Task: estimate the r2SCAN+D3(BJ) result for ZrReS4 (space group Cm).
Answer: electronic density of states near the Fermi level (within about 0.2 eV) 0.248 states/eV per atom